Simulation summary

compound, symmetry, case, method, remark, magnetic moment per atom [μ_B/atom], measured
RbCoF6, R-3m, on the lattice of RbIrF6, r2SCAN+rVV10, -, 0.25, -
HfVS2Te2, "P-3m1, #164", -, r2SCAN+rVV10, -, 0.22, -
intermetallic CoPt8, "I4/mmm, #139", -, PBEsol+SOC, -, 0.41, -
LaEuPo2, P4/mmm, -, DFT (r2SCAN), -, 1.76, -
manganese tungsten boride MnWB4, "Immm, #71", -, DFT-PBEsol, -, 0.44, -
intermetallic Ti3CoRh2, "P4/mmm, #123", -, DFT-PBEsol, -, 0.09, -
Li4Co, I4/m, -, hybrid DFT (HSE06), -, 0.39, -
YBaCuFeO5, "P4mm, #99", -, DFT (r2SCAN), not the ground state, 0.54, -
Cs2CoF6, Fm-3m, -, DFT-PBEsol, -, 0.11, -
molybdenum ruthenium iridium oxide MoRuIrO6, "P3m1, #156", +0.5% (0001) biaxial strain, hybrid DFT (HSE06), -, 0.21, -
chromium tungsten antimonide CrWSb4, "I422, #97", -, hybrid DFT (HSE06), -, 0.57, -
MnPtH6, R-3, -, LDA+U, -, 0.00, -
intermetallic MoMn2Al, "Fm-3m, #225", -, LAK, doubtful, 1.34, -
Heusler Co2MnSb, -, pressure: 1.5 GPa, DFT (r2SCAN), -, 1.50, -
Ni2GeO4, Fd-3m, +2% biaxial strain in the (001) plane, hybrid DFT (HSE06), -, 0.57, -
theta-MnN, "I4/mmm, #139", +0.8% (001) biaxial strain, SCAN, -, 0.00, -
Ba2CrSbO6, Fm-3m, +0.75% biaxial strain in the (111) plane, hybrid DFT (HSE06), -, 0.30, -
BaSrIrNiO6, F-43m, -, AM05, -, 0.49, -
europium bismuth antimonide Eu2BiSb2, "Immm, #71", -, DFT-PBEsol, -, 2.72, -
intermetallic Sr8Co3Ru, "Pm-3m, #221", -, DFT-PBEsol, doubtful, 0.18, -
intermetallic MnAu2, "I4/mmm, #139", with the lattice vectors of TiAu2, DFT-PBEsol, -, 1.33, "unstrained MnAu2 (tetragonal, I4/mmm): saturation moment per atom = 1.16 μB (in a saturating field, field-induced ferromagnetic state, extrapolated to infinite field and 0 K, magnetization)"
Li2MoBr6, R-3, -, hybrid DFT (HSE06), -, 0.22, -
gamma′-Ni3Al, Pm-3m, +3.6% biaxial strain in the (110) plane, DFT (LDA), doubtful: the smearing may have much effect on the result, 0.10, unstrained Ni3Al (Pm-3m): saturation moment per atom = 0.0563 μB (magnetization measurement)
zirconium vanadium iodide ZrVI6, "P-31m, #162", -, mBJ, not the ground state, 0.38, -
intermetallic HfMnRu2, "P4/mmm, #123", with the lattice vectors of NbMnRu2, optB86b-vdW, -, 0.83, -
intermetallic TiHg, "Pmma, #51", -, hybrid DFT (HSE06), -, 0.73, -
manganese platinum germanide Mn2PtGe, "P4/mmm, #123", "uniaxially strained by -3.6% along [100], zero transverse strain", HSE12, -, 2.16, -
intermetallic SrMn2Bi2, "P-3m1, #164", -, DFT-PBEsol, not the ground state, 1.74, -
Li3RhO4, Cmmm, +2% biaxial strain in the (010) plane, TASK, -, 0.00, -
TiZr2MoN4, P3m1, on the lattice of TiNb2MoN4, DFT (r2SCAN), -, 0.19, -
intermetallic MnGa, "Cmcm, #63", +1.2% shear deformation between [100] and [010], DFT-PBEsol, -, 1.23, -
intermetallic VPd6In, "P4/mmm, #123", -, SCAN, -, 0.15, -